DFT results

r²SCAN gives Li2TlPO4 in I-42m (ε_[100] = -1%, uniaxial) a volume of 12.5 Å³ per atom.
PET-MAD-S 1.6 (machine-learned potential) predicts that sodium indium telluride (NaInTe2) in C2 has a lowest optical phonon at the zone centre (negative if imaginary) of 46.60 cm⁻¹.